First-principles data

compound & system & method & remark & result \\
\hline
bare Ru(0001) & reaction NiCp2 → C10H9Ni* + H* (by C-H scission; NiCp2 = bis(cyclopentadienyl)nickel) at a full inhibitor layer of (dimethylamino)trimethylsilane (bound by SiMe3(NMe2) → SiC5H14N* + ½ H2; 1.9 per nm²), 1.57 nm² cell & r2SCAN+rVV10 & not checked against measurements; the inhibitors move aside, over an unknown barrier & reaction energy (from the separated reactants to the adsorbed products) -0.93 eV \\
amorphous HfO$_2$ with 6.7 OH/nm² & reaction imidazole* → imidazole at a full inhibitor layer of imidazole (bound by imidazole + OH* → C3H3N2* + H2O; 3.3 per nm²), simulation cell cross-section 1.19 nm² & ωB97M-V//r2SCAN+rVV10 & r2SCAN+rVV10 missed its lab check on layers' densities and losses; one patch of a glass that a learned potential made & reaction energy (to the separated products) 1.97 eV \\
amorphous SiO2 with 4.1 OH per nm² & reaction O-[C10H23Si]* + Hf(NMe2)4 → O-Hf(NMe2)3* + [C10H23Si]NMe2 (Hf(NMe2)4 = tetrakis(dimethylamido)hafnium) at a full inhibitor layer of (dimethylamino)dimethyl(octyl)silane (bound by SiMe2(nOct)(NMe2) + H* → SiC10H23* + C2H7N; 2.8 per nm²), less one molecule per cell,, 1.45 nm² cell & HSE06-D3(BJ)//r2SCAN+rVV10 & not checked against measurements; one patch of a glass that a learned potential made; other bonds change too; the reference layer relaxed to a lower form; the slab has a lower form & reaction energy (from the separated reactants to the adsorbed products) -0.27 eV \\
bare W(110) surface & reaction C8H10N* + H2O → PhNMe2 + OH* at a full inhibitor layer of N,N-dimethylaniline (bound by PhNMe2 → C8H10N* + ½ H2; 2.0 per nm²), simulation cell cross-section 1.48 nm² & r2SCAN+rVV10 & this method missed its lab check on layers' densities and losses & reaction energy (from the separated reactants to the adsorbed products) -0.26 eV; reaction energy (from the separated reactants to the separated products) 1.77 eV; desorption energy of the gaseous product 2.03 eV \\